First-principles data

formula, symmetry, case, functional, specific surface energy [J m⁻²]
Sn5OsRu8ReTa3Lu2, P1, (10-2) surface plane, r²SCAN, 2.12